{"formula": "Hf2N2Te", "sg": "Immm", "xc": "MACE-MPA-0 (machine-learned potential)", "remark": "without LO-TO splitting", "highest phonon wavenumber at q = 0 (without LO–TO splitting) [cm⁻¹]": 543}
{"formula": "Sr2AlAsO6", "sg": "Fm-3m", "case": "+1% strain applied along the [111] axis", "xc": "r²SCAN", "static ε_r": 17.8}
{"formula": "InSi5", "sg": "P4/mmm", "xc": "r²SCAN", "volume per atom [Å³/atom]": 16.9}
{"formula": "Ta3WCo2", "sg": "Fmm2", "xc": "LDA", "formation energy per atom [eV atom⁻¹]": -0.23}
{"formula": "HfRuCoP2", "sg": "I-4m2", "xc": "HISS+SOC", "calculated band gap [eV]": 0.00}
{"formula": "FeNi5", "sg": "P-6m2", "xc": "PET-OMat-S (machine-learned potential)", "formation energy per atom [eV atom⁻¹]": 0.01}
{"formula": "MgTaN2", "sg": "I41/amd", "xc": "HSE06", "calculated band gap [eV]": 0.00}
{"formula": "AcZn2VN4", "sg": "I-42m", "case": "+2% uniaxial strain along [001]", "xc": "PBEsol", "volume per atom [Å³/atom]": 13.1}
{"formula": "Ti5NbRh2", "sg": "P-4m2", "xc": "PET-OMAD-S (machine-learned potential)", "volume per atom [Å³/atom]": 15.4}
{"formula": "HfTiSe4", "sg": "P21", "xc": "r²SCAN", "formation energy per atom [eV atom⁻¹]": -1.24}
{"formula": "ZrPtGa2", "sg": "Cmcm", "xc": "LDA", "remark": "doubtful: it includes the strain energy of another functional's geometry", "formation energy per atom [eV atom⁻¹]": -0.83}
{"formula": "BaPdSi2", "sg": "R-3m", "xc": "SCAN", "calculated band gap [eV]": 0.00}
{"formula": "BeCd2SSe2", "sg": "P3m1", "xc": "LAK", "calculated band gap [eV]": 0.47}
{"formula": "Ti2PdAu", "sg": "Fm-3m", "xc": "HSE12s", "calculated band gap [eV]": 0.00}
{"formula": "In2ZrF6", "sg": "C2/m", "case": "+2% uniaxial strain along [100]", "xc": "HSE06", "calculated band gap [eV]": 3.51}
{"formula": "BiGaTe3", "sg": "Cmc21", "xc": "r²SCAN+rVV10", "formation energy per atom [eV atom⁻¹]": -0.29}
{"formula": "Mg2PbSnS4", "sg": "P2/m", "xc": "MACE-MPA-0 (machine-learned potential)", "VRH shear modulus G [GPa]": 31.29, "VRH-averaged elastic modulus E [GPa]": 80.31, "Poisson's ratio (Voigt–Reuss–Hill average)": 0.283, "polycrystalline longitudinal sound velocity [km s⁻¹]": 4.667, "polycrystalline shear wave velocity [km s⁻¹]": 2.566, "Debye temperature Θ_D from the average sound velocity [K]": 304.1}
{"formula": "LaPtNiGa", "sg": "R3m", "xc": "r²SCAN", "volume per atom [Å³/atom]": 19.7}
{"formula": "NbZrW", "sg": "Imma", "case": "with the lattice vectors of NbVW", "xc": "PBEsol", "λ_ep": 0.577, "electron mean free path λ (300 K) [nm]": 3.862}
{"formula": "Ba4SSe3", "sg": "R-3m", "case": "with the lattice vectors of Pb4SSe3", "xc": "PBEsol", "calculated band gap [eV]": 1.34}
{"formula": "BeCuAgSiS4", "sg": "I-4", "xc": "BEEF-vdW", "electron effective mass [m₀]": 0.28}
{"formula": "Ta5Rh", "sg": "P4/mmm", "xc": "PBEsol", "volume per atom [Å³/atom]": 16.9}
{"formula": "LaLu3S8", "sg": "P1", "xc": "vdW-DF2", "orientationally averaged effective hole mass (harmonic average) [m₀]": 1.185}
{"formula": "CdZnSn2As4", "sg": "I-4", "xc": "r²SCAN", "volume per atom [Å³/atom]": 26.8}
{"formula": "Zn2HgTe3", "sg": "I212121", "xc": "HSE06", "calculated band gap [eV]": 0.39}
{"formula": "Mg4CuZn", "sg": "I422", "xc": "PBEsol", "mean density of states in a window of roughly ±0.4 eV centred on E_F [states/eV per atom]": 0.352}
{"formula": "GaBiIn2S6", "sg": "Cm", "xc": "HSE06+D3(BJ)", "electron effective mass [m₀]": 0.59}
{"formula": "Tl3TaSe4", "sg": "I-43m", "case": "with the lattice vectors of Tl3TaS4", "xc": "HSE06", "calculated band gap [eV]": 2.73}
{"formula": "TaCu", "sg": "P-6m2", "xc": "HSE12s+SOC", "volume per atom [Å³/atom]": 15.6}
{"formula": "TaNb2Mo3", "sg": "Cmmm", "xc": "r²SCAN+SOC", "mean density of states in a window of roughly ±0.2 eV centred on E_F [states/eV per atom]": 0.588}
{"formula": "SrPbWMoO8", "sg": "I-4", "case": "on the lattice of BaSrWMoO8", "xc": "HSE06", "calculated minimum direct energy gap [eV]": 4.976}
{"formula": "BaAg2F8", "sg": "I422", "xc": "optB88-vdW", "remark": "doubtful", "electron effective mass [m₀]": 4.81}